KSrCl<sub>3</sub> (potassium strontium chloride) in P3m1, No. 156; HSE; theoretical minimum direct band gap 6.24 eV; density ρ 2.47 g cm⁻³; decomposition energy (negative if stable) 64 meV/atom
aluminum tantalate in P2/c, No. 13; HSE; theoretical minimum direct band gap 5.56 eV